Within OFR2, Au$_5$La [F-43m] is found to have a mean atomic volume of 19.9 Å3/atom.
Within DFT-PBEsol, BeGeLiNaSe$_4$ [I-4] is found to have a hole effective mass m$_h$* harmonically averaged over directions of 0.646 mₑ.
Within LAK, Al$_2$In$_2$P$_3$Sb [R3m] (remark: doubtful: it includes the strain energy of another functional's geometry) is found to have a ΔE$_f$ of -0.40 eV/atom.
AlFeSe$_4$Sr [P4/nbm] (at 2 GPa) was studied in DFT-PBEsol, where its magnetic moment equals 0.66 μB/atom.
Within optB88-vdW, PtPd2Tl [P4/mmm] (remark: without LO-TO splitting) is found to have an ω$_{max}$(Γ) of 172 cm^-1.
Mo$_2$Se$_8$SnW [P3m1] was studied in HSE06+D3(BJ), where its mean atomic volume equals 20.0 Å3/atom.
Within PET-OMat-S (machine-learned potential), Al$_3$NiPt$_2$ [R3m] is found to have a ΔE$_f$ of -0.67 eV/atom.
Au$_8$Fe$_2$Nb [C2/m] was studied in DFT-PBEsol, where its mean Au-site bond distance (CN = 12) equals 2.847 angstrom.
Within DFT-PBEsol, FeNi$_5$ [Cmmm] (+3% uniaxial strain along [001]) is found to have a lattice constant a of 3.443 angstrom, a unit cell dimension b of 10.28 angstrom, a cell parameter along the c axis of 3.594 angstrom, a calculated density of 9.117 g cm⁻³, an average distance from each atom to its closest neighbor of 2.420 angstrom and a shortest center-to-vertex distance in the Fe coordination polyhedron of 2.415 angstrom.
cubic calcium metasilicate perovskite [Pm-3m] (-3% uniaxial strain along [001]) was studied in DD-RSH-CAM, where its calculated min. direct gap equals 8.623 eV.
Within SCAN, As$_2$B$_7$InP$_6$ [P3m1] (+1.6% biaxial strain in the (0001) plane, other dimensions held) is found to have a near-Fermi-level density of states (DOS, window half-width ≈ 0.4 eV) of 0.110 states/eV per atom.
Ta$_4$V$_5$ [I4/mmm] was studied in DFT-PBEsol, where its near-Fermi-level density of states (DOS, window half-width ≈ 0.2 eV) equals 1.538 states/eV per atom.
Si2C3 [C2/m] (+1% uniaxial strain along [100]) was studied in TASK, where its hole effective mass m$_h$* harmonically averaged over directions equals 0.383 mₑ.
Within HSE06+D3, C$_3$H$_3$N$_7$O$_3$ [P-1] (+1.6% biaxial strain in the (100) plane) is found to have a calculated min. direct gap of 4.476 eV, a hole effective mass m$_h$* harmonically averaged over directions of 4.639 mₑ, an energy relative to the unstrained structure of -0.117 meV/atom and a mean in-plane normal stress in the tension-positive convention of 0.338 GPa.
Br$_2$Cl$_4$Pb$_3$ [P-3m1] was studied in DFT (LDA), where its ΔE$_f$ equals -1.50 eV/atom.
Within HLE17, AlN$_4$Sc$_2$Y [Cmm2] is found to have an average electron effective mass of 0.36 mₑ.